When an In atom (bonded to 6 O; 3.83 Å from the defect) at an O vacancy with one H 2.3 Å away (charge -1; as H on metal; the missing O was bonded to 1 In and 3 Zn; the metals nearest to the vacant site are In at 1.5 Å, Zn at 1.7 Å, Zn at 1.9 Å, Zn at 2.4 Å and Zn at 3.4 Å) in amorphous In-Zn oxide (In:Zn = 1:1) is calculated with r2SCAN (remark: not checked against measurements; a learned potential made the glass; it may ionize in a larger cell; metals trap two of the electrons, and in HSE06 such forms are almost never as stable as charge +1; without the cell's charged background, about 0.2 eV higher per unit of positive charge; with the core hole its sign may differ), the ΔEB(In 1s, initial state) with respect to the pristine-film In average is -0.01 eV and the ΔEB(In 1s, initial state) with respect to the same site in the defect-free cell is 0.20 eV. We ran harmonic transition-state theory on rev-vdW-DF2 on scission of surface-bound Co(PF3)4 into surface-bound Co(PF3)3 and PF3 on Co(0001) (remark: this method missed its lab check on barriers) and found that its log10(k1/s⁻¹), forward step, T = 200 °C is 7.6, its log10(k1/s⁻¹), forward step, T = 300 °C is 8.5 and its log10(k1/s⁻¹), forward step, T = 400 °C is 9.2. We ran r2SCAN on an O vacancy with added 2 H near the interface of SiO2 on relaxed Si0.25Ge0.75(001) (within non-crystalline SiO2, 0.0 Å from interface no. 1) (remark: one site in one model; not checked against measurements) and found that its −ΔE for the capture of 2 free H atoms, with q = 0 before and after capture is 4.69 eV, its Eb relative to 2 isolated H atoms (Eb > 0 if bound), EF at the valence band maximum of Si0.25Ge0.75 is 4.69 eV, its binding energy vs. 2 free H atoms (bound if > 0), Fermi energy at the centre of the Si0.25Ge0.75 gap is 4.69 eV and its energy released on binding 2 free H atoms, EF = E_CBM of Si0.25Ge0.75 is 4.69 eV. We ran r2SCAN on HSE06 geometries on a pair made of As-site Si and As-site Si in GaAs (charge -1, spin 1/2, about C2v symmetry, nucleus: As with 4 Ga at 2.45 to 2.46 Å, 4.01 Å from the atom with the most spin, mean of 2 alike) (remark: probably depends on the cell's size) and found that its quadrupole coupling constant e²qQ/h of ⁷⁵As is -24.0 MHz and its integrated spin magnetization in the atom's Voronoi volume is 0.011 electrons. When adsorbed H atom on the Si-terminated (111) surface of CoSi2 carrying 6.1 preadsorbed Si per nm² (slab cell with a surface area of 1.49 nm²) is calculated with RPBE//rev-vdW-DF2 (remark: the same calculation in rev-vdW-DF2 missed its lab check on clean surfaces; the surface itself rearranges), the reaction energy of formation from gaseous H2 is -0.43 eV. When polar orthorhombic ZrO2 (space group Pca2₁) ((011) film, biaxial strain ε = +3%, lowest-lying unconstrained +P to −P path found, 32 f.u.) is calculated with r2SCAN (remark: not checked against measurements; the path passes a structure below both polar states), the polarisation switching barrier is 23.0 meV per formula unit. When the etch reaction CoCl2(s) + 2 HNMe2(g) → Co(NMe2)2(g) + 2 HCl(g) of bulk CoCl2 (R-3m) is calculated with HSE06-D3(BJ)//r2SCAN+rVV10 (remark: only r2SCAN+rVV10 has a lab check's verdict), the overall reaction energy, normalized per atom removed is 4.72 eV. We ran ωB97M-V//ωB97X-D3(BJ) on IrH(CO)3 + CH3OH → IrH2(CH3O)(CO)3 (gas phase, oxidative addition) (remark: this method missed its lab check on activation energies) and found that its enthalpy of activation at 298 K (singlet pathway, from separated reactants) is 124.1 kJ/mol.